First-principles data

Pt2RhCo4Ni [P4/mmm]
functional: MACE-MPA-0 (machine-learned potential)
formation energy: -0.03 eV/atom

MnMoP2 [P63/mmc]
functional: DFT-HSE06
remark: doubtful
formation energy: -0.49 eV/atom

Ge5Sn [Cmmm]
functional: DFT-r2SCAN
remark: doubtful: it includes the strain energy of another functional's geometry
formation energy: 0.53 eV/atom

Ti2Co3Ga [R-3m]
functional: DFT-r2SCAN
formation energy: -0.28 eV/atom

CoMgIn3 [Pm-3m]
functional: DFT-r2SCAN
formation energy: 0.14 eV/atom

TaWN2 [P-3m1]
functional: LAK
remark: doubtful: it includes the strain energy of another functional's geometry
formation energy: -0.51 eV/atom

LaNiO3 [Imma]
functional: LAK
remark: doubtful: it includes the strain energy of another functional's geometry
formation energy: -2.57 eV/atom

In4TeS3 [P21]
functional: PET-MAD-S 1.6 (machine-learned potential)
formation energy: -0.61 eV/atom